## CoCuAl (F-43m)
DFT-PBEsol results
density: 6.069 g/cm³
mean distance to the nearest neighbour: 2.368 Å
lattice constant a: 5.469 Å
mean distance from the Co site to its 4 nearest neighbours: 2.368 Å

## BaCuF4 (Cmc2_1), under uniaxial strain of +1% in the [100] direction
DFT-PBEsol results
density of states within about 0.4 eV of the Fermi level: 0.317 states/eV per atom
energy relative to the unstrained cell: 0.330 meV/atom

## Pb2HfTiO6 (Pmm2), biaxial ε_∥ = -1%, (001) plane
DFT-PBEsol results
volume: 13.4 Å³ per atom

## Zn3S2Se (R3)
DFT-PBE results
calculated band gap: 1.79 eV